{"formula": "Heusler ScCu₂Ga", "sg": "Fm3̄m", "case": "(110) facet, 8.6 Å thick film", "xc": "HISS", "density of states within about 0.2 eV of the Fermi energy [states/eV per atom]": 0.345}
{"formula": "TiIrGe", "sg": "P6̄m2", "case": "(112̄0) facet, 6.4 Å thick film", "xc": "r2SCAN+SOC", "density of states within about 0.2 eV of the Fermi energy [states/eV per atom]": 0.742}
{"formula": "Co₃PdNi₆", "sg": "P2₁/m", "case": "(010) facet, 3.5 Å thick film", "xc": "HISS", "density of states within about 0.2 eV of the Fermi energy [states/eV per atom]": 0.209, "spin polarisation near the Fermi level [%]": 6.05, "highest spin moment of any atom [μB]": 2.246}
{"formula": "Zr₂Ni₄GaSb", "sg": "P3̄m1", "xc": "mTASK", "density of states within about 0.2 eV of the Fermi energy [states/eV per atom]": 0.468}
{"formula": "Hf3C2", "sg": "R-3m", "case": "(11-20) surface, 4.9 Å film", "xc": "PBEsol", "density of states within about 0.2 eV of the Fermi energy [states/eV per atom]": 0.644}
{"formula": "BaGa₂Al₄", "sg": "Cmmm", "case": "(100) facet, 9.0 Å thick film", "xc": "MGGAC", "remark": "doubtful", "density of states within about 0.2 eV of the Fermi energy [states/eV per atom]": 0.372}
{"formula": "CaNbB4", "case": "(11-20) film, about 8 Å thick, with Sr for the outermost Ca", "xc": "r2SCAN", "density of states within about 0.2 eV of the Fermi energy [states/eV per atom]": 0.375}
{"formula": "Zr₆CuAs₂", "case": "(101̄0) thin film, film thickness ~13 Å, plane indexed on the ordered lattice, Hf replacing the outermost Zr atoms", "xc": "HSE06", "density of states within about 0.2 eV of the Fermi energy [states/eV per atom]": 0.603}
{"formula": "RhGaSb", "sg": "F4̄3m", "case": "(110) facet, 10.8 Å thick film", "xc": "r2SCAN", "density of states within about 0.2 eV of the Fermi energy [states/eV per atom]": 0.461}
{"formula": "Ir₂Pd₃", "sg": "R3̄m", "case": "(101̄1) facet, 9.4 Å thick film", "xc": "PBEsol", "density of states within about 0.2 eV of the Fermi energy [states/eV per atom]": 1.399}
{"formula": "ZrCu₂In", "case": "(110) thin film, thickness ≈ 9 Å, Au substituted for the outermost Cu", "xc": "LDA (VWN)", "density of states within about 0.2 eV of the Fermi energy [states/eV per atom]": 0.604}
{"formula": "EuNiGe₃", "sg": "I4mm", "case": "(100) facet, 8.6 Å thick film", "xc": "PBEsol", "density of states within about 0.2 eV of the Fermi energy [states/eV per atom]": 1.057, "spin polarisation near the Fermi level [%]": 70.97, "highest spin moment of any atom [μB]": 6.739}
{"formula": "V₂NiCu", "sg": "P4/mmm", "xc": "r2SCAN+rVV10", "density of states within about 0.2 eV of the Fermi energy [states/eV per atom]": 0.872, "Fermi velocity averaged over the Fermi surface [10⁵ m/s]": 3.564}
{"formula": "V₄Fe₅Ga", "sg": "P4/mmm", "case": "(110) facet, 4.0 Å thick film", "xc": "r2SCAN", "remark": "doubtful", "density of states within about 0.2 eV of the Fermi energy [states/eV per atom]": 0.659, "spin polarisation near the Fermi level [%]": -12.69, "highest spin moment of any atom [μB]": 2.282}
{"formula": "CrFeSb₄", "sg": "P2/m", "case": "(110) facet, 8.3 Å thick film", "xc": "HSE06", "density of states within about 0.2 eV of the Fermi energy [states/eV per atom]": 0.135, "spin polarisation near the Fermi level [%]": 53.27, "highest spin moment of any atom [μB]": 3.755}
{"formula": "LaVNiP2", "sg": "I-4m2", "xc": "r2SCAN", "density of states within about 0.2 eV of the Fermi energy [states/eV per atom]": 0.327, "spin polarisation near the Fermi level [%]": 60.67, "highest spin moment of any atom [μB]": 1.518}